DFT results

compound; symmetry; method; result
monoclinic Zr4Te3S; Pm, monoclinic; HSE06; "density of states within about 0.4 eV of the Fermi level 0.329 states/eV per atom; shear modulus (Hill average) 51.46 GPa; Young's modulus (Hill average) 130.7 GPa; highest zone-centre vibration of the computed cell 279.6 cm⁻¹; Poisson's ratio (Hill average) 0.269; longitudinal speed of sound in a polycrystal 4.794 km/s"
monoclinic HfRh; P2_1/m, monoclinic; optB88-vdW; density of states within about 0.4 eV of the Fermi level 0.627 states/eV per atom
orthorhombic Sc3Pt2Ga; Immm, orthorhombic; PBEsol; "density of states within about 0.4 eV of the Fermi level 0.563 states/eV per atom; highest zone-centre vibration of the computed cell 315.0 cm⁻¹"
cubic SrInO3; Pm-3m, cubic; LDA (VWN); density of states within about 0.4 eV of the Fermi level 0.752 states/eV per atom
Ca6MgCd3In2; I4mm; LDA; density of states within about 0.4 eV of the Fermi level 0.608 states/eV per atom
hexagonal ZrNbRuN3; P6_322, hexagonal; PBEsol+SOC; density of states within about 0.4 eV of the Fermi level 0.548 states/eV per atom
monoclinic InCu2Ga3O6; C2/m, monoclinic; PBEsol; "density of states within about 0.4 eV of the Fermi level 0.094 states/eV per atom; shear modulus (Hill average) 57.50 GPa; Young's modulus (Hill average) 152.3 GPa; highest zone-centre vibration of the computed cell 629.1 cm⁻¹; Poisson's ratio (Hill average) 0.325; longitudinal speed of sound in a polycrystal 5.837 km/s"
hcp palladium; -; HSE06; density of states within about 0.4 eV of the Fermi level 1.377 states/eV per atom